DFT results

Calculations on K3 Nb2 O9 Ta1 (Cmmm) with MACE-MPA-0 (machine-learned potential) yield an average volume per atom of 13 Å3/atom. With r²SCAN, we obtain for the (100) surface of Cd5 S4 Se1 (Imm2) (8.3 Å film) (remark: doubtful: it includes the strain energy of another functional's geometry) a surface energy γ of 0.4 J/m^2. With PBE, we obtain for C1 N7 Nb8 (P-3m1) an average volume per atom of 11 Å3/atom. With r²SCAN, we obtain for Ta1 W1 (Cmmm) a near-Fermi-level density of states (DOS, window half-width ≈ 0.4 eV) of 0.708 states/eV per atom.